Simulation summary

At the r2SCAN meta-GGA level, substitutional rhodium on the yttrium site in trigonal YOF (remark: the spin is unsure) shows a Rh site-projected magnetic moment inside the PAW augmentation sphere, defect charge -3 of 0.89 μB.